gas-phase dissociation ScH(vinyl)2 → ScH(vinyl) + C2H3
functional: ωB97M-V//ωB97X-D3(BJ)
remark: not checked against measurements
BDE at 0 K: 3.57 eV

the gas-phase dissociation PHMe → PH + CH3
functional: r2SCAN-D4//ωB97X-D3(BJ)
remark: not checked against measurements
BDE at 0 K: 2.72 eV